{"formula": "ZnBr3", "sg": "C2", "xc": "GAM", "transverse elastic wave velocity in the polycrystal [km/s]": 1.113, "Debye temperature from elastic constants [K]": 112.2}